Computed values

Sc2O2S (space group P-3m1, No. 164) / DFT-PBEsol / bulk modulus B0: 149 GPa
Cu2InAlS4 (space group I-42m) / DFT-HSE06 / cell volume per atom: 20 Å^3/atom
Cu2HfS3 (space group C2/m) / DFT-r2SCAN (remark: without LO-TO splitting) / highest-frequency Γ mode without LO–TO splitting: 368 1/cm
Cu5Ga (space group Cmmm, No. 65), under biaxial strain of +2% in the (001) plane / HSEsol / lowest zone-center optical phonon frequency (negative if imaginary): 121.6 1/cm
LaYRu2Co2B4 (space group C222) / DFT-r2SCAN / maximum distance from Co to its first-shell neighbors: 2.051 angstrom
Mg2PtAg (space group P4/mmm, No. 123) / DFT-HSE06 (remark: doubtful) / DOS within ~0.2 eV of EF: 0.278 states/eV per atom
Li2GeF6 (space group P-31m, No. 162), with the lattice vectors of Li2SnF6 / DD-RSH-CAM / theoretical minimum direct band gap: 13.54 eV
CaMg2Te3 (space group Immm, No. 71) / N12-SX / theoretical electronic band gap: 1.6 eV
Mn2InAl (space group P4/mmm), on the lattice of Mn2InGa / DFT-r2SCAN (remark: doubtful) / lowest zone-center optical phonon frequency (negative if imaginary): 104.1 1/cm
CsSbTe2 (space group R3m, No. 160) / DFT-PBEsol / E_f: -0.5 eV/atom
TaTiVN3 (space group P3, No. 143) / SCAN+rVV10 / DOS within ~0.4 eV of EF: 0.279 states/eV per atom
Ir2CuNiAl4 (space group C222, No. 21) / DFT-HSE06 / E_f: -0.8 eV/atom
TiTaZnC (space group R3m, No. 160) / DFT-r2SCAN / (ρλ)_ab: 11.43 10⁻¹⁶ Ω m² / bulk resistivity × MFP, c direction: 12.87 10⁻¹⁶ Ω m²
KLuSe2 (space group P-3m1, No. 164), +2% biaxial strain parallel to (10-10), zero out-of-plane strain / DFT-PBEsol / static dielectric constant ε0: 14
MgCu4P2 (space group P42/mnm, No. 136) / DFT (LDA) / theoretical electronic band gap: 0.0 eV
In2GaAsBi2 (space group I-4m2, No. 119) / DFT-PBEsol (remark: without LO-TO splitting) / highest-frequency Γ mode without LO–TO splitting: 193 1/cm